N on O's site in amorphous In-Ga oxide (In:Ga = 3:1) (at an O site originally bonded to In at 2.13 Å, In at 2.21 Å, In at 2.31 Å, In at 2.64 Å) was studied in HISS (remark: a learned potential made the glass; not checked against measurements, and a related check on crystals missed; a single hole may be bound too weakly; one site in one model), where its effective correlation energy U equals 0.98 eV.
Within RPBE on rescaled rev-vdW-DF2 geometries, a single Zn-for-Ni substitution 4.2 Å under the mixed Al–Ni termination of NiAl(110) (remark: the same calculation in rev-vdW-DF2 missed its lab check on pure metals) is found to have a substitution energy (Zn taken from solid Zn, Ni returned to ferromagnetic solid Ni) of 1.49 eV.
the gas-phase ion-pair dissociation e⁻ + GeOCl → GeCl⁺ + O⁻ + e⁻ was studied in PBE0-D3(BJ)//ωB97X-D3(BJ) (remark: not checked against measurements), where its thermochemical threshold energy at 0 K equals 10.04 eV.
Within ωB97X-D3(BJ), gaseous SiCl2(OEt) (name: dichloro(ethoxo)silicon) is found to have a shortest Si-Cl distance (center to ligand) of 2.045 Å, a longest Si-Cl distance (center to ligand) of 2.063 Å, a Si-O distance of 1.625 Å, a Cl-Si-Cl angle of 110 degrees, a smallest Cl-Si-O angle of 107 degrees and a largest Cl-Si-O angle of 110 degrees.
an Al atom dissolved interstitially in amorphous Si<sub>4</sub>O<sub>5</sub>N<sub>2</sub> (mean over cells' lowest sites) was studied in PBEsol on r2SCAN geometries (remark: not checked against measurements; a learned potential made the glass; charge or spin leaves the guest in some cells), where its transition level above valence band (+1/0) equals 2.40 eV.
An As interstitial in corundum-type gallium oxide was studied in G0W0@r2SCAN + r2SCAN relaxation energies (remark: a lower state may be missing; the guest may have taken a host atom's site; an unsure finite-size correction; the host's gap may be too narrow; not converged with the cell's size; not checked against measurements), where its transition level above valence band (+5/+3) equals 2.37 eV.
The reaction Si-Si + H2O → Si-OH + H-Si of one molecule with one Si-Si bond in amorphous SiO_x (x = 1.5) in a supercell of composition Si<sub>44</sub>O<sub>66</sub> (at one 2.41 Å bond picked for a low transition state, with the attacked Si bonded to 2 O and 2 Si, and the leaving Si to 4 Si at angles of 97°, 118° and 121° to the bond) was studied in PBE0-D3(BJ) on r2SCAN+rVV10 geometries (remark: barely checked against measurements; the glass is a bond-switching model; probably about 0.2 eV too low, to judge by coupled cluster on molecules), where its transition-state energy (relative to the free gas and the empty glass) equals 1.29 eV and its activation barrier (from the molecule's lowest state beside the bond) equals 1.26 eV.
A surface N atom (bonded to 3 Al, and to Si of the adsorbate; 0.2 Å above the adsorbate-free surface's top heavy atom) beside reacted SiMe3(NMe2) (split into C4H12NSi (on Al and N) and CH3 (on Al)) on bare (10-10) face of AlN (coverage 1.08 per nm²) was studied in PBEsol ΔSCF on r2SCAN+rVV10 geometries (remark: its lab check passed, but had no case like this; other products may be lower), where its core-level N 1s binding energy (from the vacuum level of the adsorbate-free surface, calibrated to one measured line) equals 402.26 eV and its core-level N 1s binding-energy shift (relative to the substrate's own line) equals 0.90 eV.
interfacial N in the Ir(111)/Si<sub>3</sub>N<sub>4</sub>(0001) coincidence interface (beta polymorph of Si<sub>3</sub>N<sub>4</sub>) (one solute atom per 1.60 nm², matched at 25:3 surface cells, rotated by 30°, Si3N4 strained by 3.2% and 3.2%) was studied in DFT (PBEsol) (remark: not checked against measurements; an idealized interface, with no sites tried inside the Si3N4), where its segregation energy from an interstitial site in bulk Ir (negative if bound) (most stable site) equals -2.38 eV.
A surface Hf atom (bonded to 6 O, and to Cl of the adsorbate; 1.9 Å below the adsorbate-free surface's top heavy atom) beside intact adsorbed HCl on hydroxylated m-HfO<sub>2</sub>(-111) slab with 2.3 singly coordinated and 2.3 bridge-bonded OH groups per nm² of surface (coverage 0.76 per nm²) was studied in r2SCAN ΔSCF on r2SCAN+rVV10 geometries (remark: its lab check passed, but had no case like this; its calibration, in a metal, may not carry over; at best metastable, as a reacted form is lower; less sure for a transition metal in a compound), where its core-level Hf 4f7/2 binding energy (from the vacuum level of the adsorbate-free surface, calibrated to one measured line) equals 21.55 eV.
a free-standing (011) film of 5 cation layers cut from non-polar orthorhombic (Pbcn) ZrO2 (indexed on a 5.0 × 5.6 × 5.2 Å cell, bare) was studied in r2SCAN+rVV10 (remark: not checked against measurements; the Pbcn crystal isn't quite a minimum; it may have no barrier to the lower form; only metastable), where its mean bond length of O bound to 2 cations (at the surface) equals 2.00 Å, its mean Bader charge of O bound to 2 cations (at the surface) equals -1.28 e, its mean bond length of O bound to 3 cations (at the surface) equals 2.11 Å and its mean Bader charge of O bound to 3 cations (at the surface) equals -1.31 e.
the gas-phase reaction SnCl3(NHEt) → SnCl3(NH2) + C2H4 was studied in r2SCAN-D4//PBE0-D3(BJ) (remark: not checked against measurements), where its reaction enthalpy at 298 K equals 73.9 kJ/mol.
The reaction RuCp2 → C10H9Ru* + H* (by C-H scission; RuCp2 = bis(cyclopentadienyl)ruthenium) at a full inhibitor layer of trimethoxy(propyl)silane (bound by Si(nPr)(OMe)3 → SiC6H15O3* + ½ H2; 1.9 per nm²) on clean ruthenium (0001) surface (1.57 nm² cell) was studied in optB88-vdW//r2SCAN+rVV10 (remark: not checked against measurements; the inhibitors move aside, over an unknown barrier), where its transition-state energy (relative to the separated reactants) equals 0.47 eV, its activation barrier (from the adsorbed state) equals 1.33 eV, its shift of the transition-state energy by the inhibitor (inhibited less uninhibited surface, each at its best site) equals 2.03 eV and its reaction energy (from the separated reactants to the adsorbed products) equals -0.13 eV.
Within LAK, Fe3C-type Pt<sub>3</sub>Si (r2SCAN structure, axes c < a < b) is found to have a ballistic conductance per area (across the (001) plane) of 0.257 ×10¹⁵ S/m², a ballistic conductance per area (across the (100) plane) of 0.235 ×10¹⁵ S/m², a ballistic conductance per area (across the (010) plane) of 0.297 ×10¹⁵ S/m², a ballistic conductance per area (across the (110) plane) of 0.261 ×10¹⁵ S/m², a ballistic conductance per area (across the (101) plane) of 0.247 ×10¹⁵ S/m² and a ballistic conductance per area (across the (011) plane) of 0.272 ×10¹⁵ S/m².
Within PBEsol on HSE06 geometries, B on Ga's site next to a vacancy of Ga in wurtzite GaN (P63mc) (charge 0, spin 3/2, about C1 symmetry) is found to have a net spin on all the B atoms of -0.01 electrons, a net spin on all the Ga atoms of 0.02 electrons and a net spin on all the N atoms of 2.98 electrons.
Ta monovacancy in a-Ta<sub>4</sub>N (mean over sites) was studied in PBEsol on r2SCAN geometries (remark: not checked against measurements; a learned potential made the glass; sites were chosen for an easy hop of the host's atom), where its barrier for a neighbouring Ta atom to hop in equals 0.74 eV.